{"formula": "GaNbMg14", "sg": "P-6m2", "case": "neutral O interstitial, 32-atom supercell, elemental reference states", "xc": "SevenNet-l3i5 (machine-learned potential)", "defect formation energy [eV]": -4.58}
{"formula": "AlAgAu14", "sg": "P4/mmm", "case": "neutral Al-on-Au antisite defect (site 3 of 5), 32-atom supercell, elemental reference states", "xc": "r2SCAN", "defect formation energy [eV]": -0.70}
{"formula": "VHf6Sb2", "sg": "P31m", "case": "neutral vanadium-on-Sb antisite defect, 27-atom supercell, elemental reference states", "xc": "optB88-vdW", "remark": "doubtful: it includes the strain energy of another functional's geometry", "defect formation energy [eV]": 2.33}
{"formula": "SnFeRuZr", "sg": "F-43m", "case": "neutral vacancy on the Sn sublattice, 32-atom supercell, elemental reference states", "xc": "LDA", "remark": "doubtful: it includes the strain energy of another functional's geometry", "defect formation energy [eV]": 5.86}
{"formula": "AlIr2TaSr", "sg": "I-4m2", "case": "neutral Al-on-Ir antisite defect, 25-atom supercell, elemental reference states", "xc": "MS-B86bl", "remark": "doubtful: it includes the strain energy of another functional's geometry", "defect formation energy [eV]": 1.50}
{"formula": "SnSi3Ge4", "sg": "Pm", "case": "neutral Sn vacancy (site 2 of 2), 32-atom cell, from the pure elements", "xc": "PBEsol", "remark": "doubtful", "defect formation energy [eV]": 1.68}
{"formula": "Al6GaP3As4", "sg": "P-1", "case": "neutral P-on-As antisite defect (next to 5 Al and 1 Ga), 28-atom supercell, elemental reference states", "xc": "r²SCAN+SOC", "remark": "doubtful: it includes the strain energy of another functional's geometry", "defect formation energy [eV]": -0.18}
{"formula": "Ga2Sc5Si", "sg": "Fmmm", "case": "neutral vacancy on the Sc sublattice (11-fold site), 32-atom supercell, elemental reference states", "xc": "r²SCAN+D3(BJ)-ATM", "defect formation energy [eV]": 2.24}
{"formula": "WMoSe4", "sg": "P-6m2", "case": "neutral F interstitial, 24-atom cell, from the pure elements", "xc": "r²SCAN+rVV10", "defect formation energy [eV]": -0.05}
{"formula": "GaZn2Ir4Mg", "sg": "P4/mmm", "case": "neutral vacancy on the Zn sublattice (site 1 of 2), 32-atom supercell, elemental reference states", "xc": "PET-OMat-S (machine-learned potential)", "defect formation energy [eV]": 2.69}
{"formula": "Ir2Co2PtAl5", "sg": "C2/m", "case": "neutral Al vacancy (next to 6 Al, 3 Co, 3 Ir and 2 Pt), 30-atom cell, from the pure elements", "xc": "PET-MAD-S 1.6 (machine-learned potential)", "remark": "doubtful: it relaxed to a cell whose proportions differ from the given one's by over 8%", "defect formation energy [eV]": 2.22}
{"formula": "Co2Sc2Si", "sg": "P-1", "case": "neutral vacancy on the Si sublattice, 30-atom supercell, elemental reference states", "xc": "PBEsol", "defect formation energy [eV]": 3.80}